formula	system	method	remark	quadrupole coupling C_Q of ⁶⁷Zn [MHz]	field-gradient asymmetry η
low-density amorphous structure of InGaZnO4 at 5.24 grams per cubic centimetre	Zn atom (bonded to 4 O at 1.89 to 2.17 Å), quenched structure 3, no defects	r²SCAN	such values missed their lab check; a learned potential made the glass	29.7	0.08